{"compound": "CaF2", "space_group": "Fm-3m", "system": "neutral Ca interstitial, 24-atom cell, F-rich", "method": "PBE", "E_f [eV]": 16.32}
{"compound": "rhombohedral antimony selenide", "system": "neutral Li in an interstitial position (Liᵢ), in the selenium-rich limit, using a cell of 35 atoms", "method": "PBEsol+D3(BJ)", "remark": "doubtful: it includes the strain energy of another functional's geometry", "E_f [eV]": -1.15}
{"compound": "NbMo", "space_group": "Cmmm, No. 65", "method": "r2SCAN", "average DOS within approximately ±0.4 eV of the Fermi level [states/eV per atom]": 0.659}
{"compound": "TiIrSi2", "space_group": "Pmn21", "system": "(100) surface, 5.9 Å film", "method": "PBE", "theoretical band gap [eV]": 0.00}
{"compound": "ordered Ge₀.₈Sn₀.₁Si₀.₁", "space_group": "Cm, No. 8", "method": "PET-MAD-S 1.6 (machine-learned potential)", "bulk modulus B0 [GPa]": 61}
{"compound": "GeSi2", "space_group": "C2/c", "system": "(001) surface, 16.2 Å film, hydrogen-capped", "method": "AM05", "remark": "doubtful: it includes the strain energy of another functional's geometry", "surface energy referenced to the bulk and molecular H₂ [J/m^2]": 0.114}
{"compound": "TiNiGe(010) surface", "space_group": "Pnma, No. 62", "system": "film thickness 5.6 Å", "method": "PBEsol", "surface formation energy [J/m^2]": 2.46}
{"compound": "Ti₅Al", "space_group": "P6̄2m, No. 189", "method": "MACE-MPA-0 (machine-learned potential)", "formation energy [eV/atom]": -0.16}
{"compound": "In₃GaAl₂Sb₆", "space_group": "P3m1, No. 156", "method": "r2SCAN", "lattice parameter along the a axis [Å]": 4.498, "cell length c [Å]": 22.06}
{"compound": "ilmenite-type nickel titanate(0001) surface", "system": "film thickness 18.1 Å", "method": "LDA", "magnetic moment per atom [Bohr magnetons per atom]": 0.38}
{"compound": "ordered Hf₀.₂₅Zr₀.₂₅Ti₀.₅O₂", "space_group": "P2, No. 3", "system": "neutral H in an interstitial position (Hᵢ), 36 atoms/cell", "method": "r2SCAN", "remark": "doubtful", "cell spin magnetic moment [μ_B]": 0.477, "largest local magnetic moment (spin contribution) [μ_B]": 0.091}
{"compound": "Ni2GeSi", "space_group": "Pmc21", "system": "(010) surface, 16.8 Å film", "method": "LDA", "average nearest-neighbour interatomic distance [Å]": 2.264, "height difference between the highest and lowest nuclei in the film [Å]": 15.35, "min. internuclear distance [Å]": 2.194}
{"compound": "ordered MoS₁.₂₅Se₀.₇₅", "space_group": "P3m1, No. 156", "system": "Mo-site Bi (Bi_Mo) (site 1 of 4), 1-in-12 replacement", "method": "PBE+D3(BJ)", "remark": "doubtful", "cell spin magnetic moment [μ_B]": 0.491, "largest local magnetic moment (spin contribution) [μ_B]": 0.179}
{"compound": "Ba₃Ti₂O₇", "space_group": "Fmm2, No. 42", "system": "O-site H (H_O) (site 3 of 3), 1-in-14 replacement", "method": "PBEsol", "remark": "doubtful: the moment doesn't fit the electron count, so bands are partly filled on this k-mesh", "cell spin magnetic moment [μ_B]": 0.622, "largest local magnetic moment (spin contribution) [μ_B]": 0.116}
{"compound": "SiC", "space_group": "P63/mmc", "system": "(11-20) surface, 4.3 Å film", "method": "PBE", "remark": "doubtful", "average DOS within approximately ±0.4 eV of the Fermi level [states/eV per atom]": 0.431}
{"compound": "3R-molybdenum diselenide", "space_group": "R3m, No. 160", "system": "atomically thin sheet, 4-layer-thick film", "method": "rVV10", "remark": "doubtful", "ionization energy [eV]": 5.20}